Simulation summary

OsPS in P2_1/c, #14 | PBE | density: 9.01 g cm⁻³ | cohesive energy of the solid: 5.51 eV per atom; vs experimental value: density 9.24 g/cm³ (arsenopyrite type, 298 K, X-ray density)
Li3Ge in Fm-3m, #225 | r2SCAN | density: 2.60 g cm⁻³ | energy relative to the most stable decomposition products: 31 meV atom⁻¹ | cohesive energy of the solid: 2.50 eV per atom | total DOS at the Fermi energy: 0.32 per eV per atom
Li2Te in P63/mmc | r²SCAN+D4 | density: 3.42 g cm⁻³ | energy relative to the most stable decomposition products: 111 meV atom⁻¹; vs experimental value: Li2Te (fluorite, Fm-3m): density 3.39 g/cm³ (X-ray)
ZrWSi in P4/nmm, #129 | PBE | density: 9.68 g cm⁻³ | energy relative to the most stable decomposition products: 91 meV atom⁻¹ | cohesive energy of the solid: 6.94 eV per atom | total DOS at the Fermi energy: 0.64 per eV per atom
Na2GeP2Se6 in C2/m | r²SCAN+rVV10 | density: 3.83 g cm⁻³ | energy relative to the most stable decomposition products: 121 meV atom⁻¹ | cohesive energy of the solid: 3.13 eV per atom
ThTe in P6_3/mmc, #194 | r2SCAN | density: 9.43 g cm⁻³ | cohesive energy of the solid: 5.27 eV per atom | total DOS at the Fermi energy: 0.88 per eV per atom; vs experimental value: ThTe (CsCl type, Pm-3m): density 10.63 g/cm³ (X-ray density)
OsTe2 in Pa-3, #205 | r2SCAN | density: 11.07 g cm⁻³ | energy relative to the most stable decomposition products: 15 meV atom⁻¹ | cohesive energy of the solid: 4.35 eV per atom
MnTaO3F in P21 | r²SCAN+U | density: 6.85 g cm⁻³ | energy relative to the most stable decomposition products: 22 meV atom⁻¹
Cu2PtAl in F-43m, #216 | PBE | density: 10.75 g cm⁻³ | energy relative to the most stable decomposition products: 66 meV atom⁻¹ | cohesive energy of the solid: 4.46 eV per atom | total DOS at the Fermi energy: 0.33 per eV per atom
MnV2N3 in P-62m, #189 | r2SCAN | density: 6.47 g cm⁻³ | energy relative to the most stable decomposition products: 121 meV atom⁻¹ | cohesive energy of the solid: 5.47 eV per atom | total DOS at the Fermi energy: 0.27 per eV per atom
Na3Ru4O12 in R-3m, #166 | r2SCAN | density: 4.30 g cm⁻³ | energy relative to the most stable decomposition products: 68 meV atom⁻¹ | cohesive energy of the solid: 4.52 eV per atom | total DOS at the Fermi energy: 0.07 per eV per atom
Cd2Pt3O8 in C2/m, #12 | r2SCAN | density: 10.23 g cm⁻³ | cohesive energy of the solid: 4.01 eV per atom